Q: What does r2SCAN+U give for the WSi2O6 (11-1) surface (C2/c, No. 15) (O termination above Si)?
A: The μ_loc (topmost W atoms) is 0.84 Bohr magnetons.

Task: estimate the r²SCAN result for the alpha-Co3Sn2 (001) surface (Sn termination above 3 Co).
Answer: μ_loc (topmost Co atoms) 1.70 Bohr magnetons